Simulation summary

r2SCAN gives Y2Ir2Cu (space group Immm) (-1.5% uniaxial strain along [010]) a DOS within ~0.2 eV of E_F of 0.580 states/eV per atom, an elastic strain energy of 1.830 meV atom⁻¹ and a stress along the uniaxial loading direction (positive for tension) of -2.005 GPa.

PBEsol gives half-Heusler ScPtSb (-3% biaxial strain in the (110) plane) a lowest optical phonon frequency at Γ (imaginary shown as negative) of 158.5 cm-1, a mean κ_lat (T = 300 K) of 15.57 W/mK and an orientation-averaged phonon thermal conductivity at 300 K for isotopically pure material of 15.68 W/mK.

HSE06 predicts that Ag2HfP2 (space group P-3m1) has a formation energy per atom of -0.46 eV per atom.

vdW-DF-cx gives BiTeF (space group P3m1) a volume of 24.7 Å3/atom.

LDA gives BaRaZrSnO6 (space group F-43m) (remark: doubtful) a hole effective mass (harmonic mean over directions) of 1.204 mₑ.

r2SCAN predicts that RbInSbH (space group P3m1) has a crystal density of 4.484 g/cm3, a mean nearest-neighbor separation of 2.336 Å, a lattice constant a of 4.641 Å, a c lattice constant of 6.413 Å and a mean distance between the In site and its first-shell neighbors of 1.824 Å.

HSE06 gives Sr2SnO4 (strontium orthostannate) (space group Cmce) a lattice constant a of 5.715 Å, a b-axis lattice constant of 12.47 Å, a c lattice constant of 5.816 Å, a crystal density of 5.734 g/cm3 and a mean nearest-neighbor separation of 2.152 Å.

PBEsol predicts that YPt4CuGa2 (space group P4/mmm) has a volume of 15.5 Å3/atom.